Computed values

Within HSE06 at r2SCAN's lattice, the C_O–S_O pair in baddeleyite-type hafnia (charge +4, at a 3-fold site of O, C1 symmetry, local vibrational mode: the 2nd highest of 3, mainly a stretch of O-C) (remark: its lab check passed, but had no case like this) is found to have a harmonic wavenumber ν̃ of 1208 cm-1.
Within HSE06-D3(BJ)//r2SCAN+rVV10, the etch step (*O)3SiF + HCl(g) + H2O(g) → (*O)2SiClF + *OH + H2O(g) (HCl breaking the Si-O back bond, with H2O as the proton's relay) on α-cristobalite SiO₂(101) surface with 4.9 single silanols/nm² (1.63 nm² cell) (remark: r2SCAN+rVV10 missed its lab check on barriers) is found to have a TS energy relative to isolated reactants of 0.57 eV and a reverse activation energy relative to the adsorbed products of 0.30 eV.
A surface Zn atom (bonded to 3 O, and to O of the adsorbate; 1.3 Å below the adsorbate-free surface's top heavy atom) beside reacted acetic acid (split into C2H3O2 (on Zn) and H (on O)) on hydroxylated wurtzite ZnO(0001), with 5.6 bridging OH per nm² (coverage 0.92 per nm²) was studied in r2SCAN ΔSCF on r2SCAN+rVV10 geometries (remark: the slab has an unscreened polarization field; the slab's own field lowers the top's lines by roughly 0.2 eV against the substrate's; other products may be lower), where its Zn 2p3/2 core-level shift with respect to the substrate line equals 0.12 eV and its initial-state Zn 2p3/2 chemical shift referenced to the substrate signal equals -0.03 eV.
the loss of Br⁻ from SrBr₂ on gas-phase electron attachment to leave neutral SrBr was studied in B2GP-PLYP-D3(BJ)//ωB97X-D3(BJ) (remark: not checked against measurements), where its 0 K thermochemical threshold energy equals 0.98 eV.
Within ωB97M-V//ωB97X-D3(BJ), gaseous AlH2Ph (name: dihydrido(phenyl)aluminium) is found to have a ΔE_relax (cation, neutral geometry → cation geometry) of -0.24 eV and an anion relaxation energy (E_relaxed − E_neutral geometry) of -0.12 eV.
Within DFT-PBEsol, Sr3Hg2 in P4/mbm (r2SCAN structure) (remark: a lower, magnetic state may exist) is found to have a resistivity–mean free path product for transport along a, constant-λ approximation of 29.1 ×10⁻¹⁶ Ω m², a resistivity–mean free path product for transport along c, constant-λ approximation of 19.9 ×10⁻¹⁶ Ω m² and a ρ0λ from the directionally averaged conductivity in the constant-mean-free-path approximation of 25.2 ×10⁻¹⁶ Ω m².
The point defect Co_Cu in copper (Cu) in Fm3̄m, no. 225 was studied in r2SCAN + defect scattering theory (remark: the functionals differ widely), where its Δρ0/c in the dilute limit equals 1.36 μΩ cm per at.%.
K₂Au₃ in Immm, no. 71 (r2SCAN structure, axes a < b < c) was studied in r2SCAN+SOC, where its G/A (ballistic) across (111) equals 0.319 ×10¹⁵ S/m².